[HSE] polar orthorhombic HfO2 [Pca2_1, #29], oxygen divacancy (V(O)–V(O)), minimum-energy configuration at every charge state (remark: the pair may not be bound; not checked against measurements): (2+/+) thermodynamic transition level above the valence band edge = 3.74 eV, pressure coefficient of ε(+2/+1) − EV = -13 meV/GPa, linear pressure coefficient of E_CBM − ε(+2/+1) = 22 meV/GPa
[DD-RSH-CAM] 3C-SiC [F-43m], Nb on C's site (remark: a less sure level; less sure for a partly filled d or f shell): (+/0) thermodynamic transition level above the valence band edge = 2.39 eV, (+/0) thermodynamic transition level below the conduction band edge = 0.05 eV
[r²SCAN] β-Si3N4, manganese atom occupying a silicon lattice site (Mn(Si)), minimum-energy configuration at every charge state (remark: not checked against measurements): (0/−) thermodynamic transition level above the valence band edge = 1.38 eV, pressure coefficient of ε(0/-1) − EV = 20 meV/GPa, linear pressure coefficient of E_CBM − ε(0/-1) = -6 meV/GPa
[DD-r2SCAN] HfZrO4 [Pc, #7], complex of a silicon atom occupying a hafnium lattice site and a native oxygen interstitial (Si(Hf)–O(i)), atomically ordered alloy, global-minimum geometry for each charge state q (remark: not checked against measurements): (0/2−) thermodynamic transition level above the valence band edge = 2.56 eV, pressure coefficient of ε(0/-2) − EV = 11 meV/GPa, linear pressure coefficient of E_CBM − ε(0/-2) = 2 meV/GPa
[HSE] InGaZnO4 [P2/m], Zn on Ga's site, with its cations ordered, net spin 1 μB at charge 0 and 0 μB at charge -1: (0/−) thermodynamic transition level above the valence band edge = 0.64 eV, (0/−) thermodynamic transition level below the conduction band edge = 2.38 eV
[HSE] 2H-WSe2 (monolayer, free-standing), defect: OH_Se (remark: a charge is only barely stable; such values missed their lab check): (0/−) thermodynamic transition level above the valence band edge = 1.99 eV, (0/−) thermodynamic transition level below the conduction band edge = 0.09 eV, ε(0/-1) − E_vac = -3.48 eV
[r2SCAN with HSE06 band edges] Si-I, zinc at an interstitial site (Zn(i)) (remark: a lower state may be missing): (+/0) thermodynamic transition level above the valence band edge = 0.86 eV, (+/0) thermodynamic transition level below the conduction band edge = 0.28 eV
[HISS] diamond-cubic Ge [Fd-3m], Bi on Ge's site next to a vacancy of Ge, net spin 1 μB at charge -2 and 0 μB at charge -3 (remark: this method missed its lab check): (2−/3−) thermodynamic transition level above the valence band edge = 0.74 eV, (2−/3−) thermodynamic transition level below the conduction band edge = 0.32 eV
[r²SCAN] wurtzite GaN [P6_3mc, #186], arsenic atom occupying a gallium lattice site (As(Ga)), μ_tot(q = +2) = 0 μB, μ_tot(q = +1) = 1 μB (remark: one charge is never the lowest (negative U); this method missed its lab check): (2+/+) thermodynamic transition level above the valence band edge = 2.26 eV, (2+/+) thermodynamic transition level below the conduction band edge = 0.10 eV
[HISS] monoclinic ZrO2 [P2_1/c, #14], aluminum atom occupying a zirconium lattice site (Al(Zr)), μ_tot(q = 0) = 1 μB, μ_tot(q = -1) = 0 μB (remark: the same atoms are lower as another defect; this method missed its lab check): (0/−) thermodynamic transition level above the valence band edge = 1.53 eV, (0/−) thermodynamic transition level below the conduction band edge = 4.60 eV
[HSE] Mo-site Si in free-standing 2H-MoS2 single layer (remark: such values missed their lab check): (+/0) thermodynamic transition level above the valence band edge = 0.13 eV, (+/0) thermodynamic transition level below the conduction band edge = 2.10 eV, ε(+1/0) − E_vac = -6.25 eV, (0/−) thermodynamic transition level above the valence band edge = 1.26 eV, (0/−) thermodynamic transition level below the conduction band edge = 0.96 eV, ε(0/-1) − E_vac = -5.12 eV
[DD-RSH-CAM] CdI2-type HfS2, tin atom occupying a sulfur lattice site (Sn(S)) (remark: a charge may not be stable): (0/−) thermodynamic transition level above the valence band edge = 1.87 eV, (0/−) thermodynamic transition level below the conduction band edge = 0.17 eV, (−/2−) thermodynamic transition level above the valence band edge = 1.98 eV, (−/2−) thermodynamic transition level below the conduction band edge = 0.06 eV